DFT results

[rev-vdW-DF2 with spin-orbit coupling] 4-layer stack of InSe in AbbA CaaC AccA CaaC stacking, site letters run upward through the stack, cations lowercase and anions uppercase (remark: not checked against measurements): layer-resolved CBM weight (layer 1, numbered bottom to top) = 25 %, layer-resolved CBM weight (layer 2, numbered bottom to top) = 27 %, layer-resolved CBM weight (layer 3, numbered bottom to top) = 26 %, layer-resolved CBM weight (layer 4, numbered bottom to top) = 22 %
[rev-vdW-DF2 with spin-orbit coupling] a 4-layer stack of BN in Ab Bc Ab Ba stacking, sites lettered from the bottom, anions in capitals (remark: not checked against measurements): layer-resolved CBM weight (layer 1, numbered bottom to top) = 7 %, layer-resolved CBM weight (layer 2, numbered bottom to top) = 47 %, layer-resolved CBM weight (layer 3, numbered bottom to top) = 34 %, layer-resolved CBM weight (layer 4, numbered bottom to top) = 12 %
[rev-vdW-DF2 with spin-orbit coupling] a 4-layer stack of MoS2 in AbA BcB CaC AcA stacking, sites lettered from the bottom, anions in capitals (remark: not checked against measurements): layer-resolved CBM weight (layer 1, numbered bottom to top) = 32 %, layer-resolved CBM weight (layer 2, numbered bottom to top) = 40 %, layer-resolved CBM weight (layer 3, numbered bottom to top) = 22 %, layer-resolved CBM weight (layer 4, numbered bottom to top) = 7 %
[r2SCAN+rVV10] film of 4 MoSe2 monolayers stacked AbA, BcB, CaC, AcA from bottom to top, site letters run upward through the stack, cations lowercase and anions uppercase (remark: not checked against measurements): layer-resolved CBM weight (layer 1, numbered bottom to top) = 24 %, layer-resolved CBM weight (layer 2, numbered bottom to top) = 39 %, layer-resolved CBM weight (layer 3, numbered bottom to top) = 27 %, layer-resolved CBM weight (layer 4, numbered bottom to top) = 10 %
[rev-vdW-DF2 with spin-orbit coupling] 4-layer stack of H-MoTe2 in AbA CaC BcB CbC stacking, site letters run upward through the stack, cations lowercase and anions uppercase (remark: not checked against measurements): layer-resolved CBM weight (layer 1, numbered bottom to top) = 5 %, layer-resolved CBM weight (layer 2, numbered bottom to top) = 21 %, layer-resolved CBM weight (layer 3, numbered bottom to top) = 47 %, layer-resolved CBM weight (layer 4, numbered bottom to top) = 27 %
[HSE06 on r2SCAN+rVV10 geometries] vdW stack of 4 WS2 monolayers in AbA/CaC/AbA/BcB registry, site letters run upward through the stack, cations lowercase and anions uppercase (remark: not checked against measurements): layer-resolved CBM weight (layer 1, numbered bottom to top) = 0.00 %, layer-resolved CBM weight (layer 2, numbered bottom to top) = 100 %, layer-resolved CBM weight (layer 3, numbered bottom to top) = 0.00 %, layer-resolved CBM weight (layer 4, numbered bottom to top) = 0.00 %
[rev-vdW-DF2 with spin-orbit coupling] WSe2 (4 ML, layer sequence AbA BcB AbA BcB), site letters run upward through the stack, cations lowercase and anions uppercase (remark: not checked against measurements): layer-resolved CBM weight (layer 1, numbered bottom to top) = 16 %, layer-resolved CBM weight (layer 2, numbered bottom to top) = 29 %, layer-resolved CBM weight (layer 3, numbered bottom to top) = 41 %, layer-resolved CBM weight (layer 4, numbered bottom to top) = 14 %